Calculated properties

| Crystal | Symmetry | Theory | Remark | Closest interatomic contact involving lead [Å] |
|---|---|---|---|---|
| lead strontium zirconium oxide (PbSrZr₂O₆) | Amm2 | DFT-r2SCAN | doubtful | 2.334 |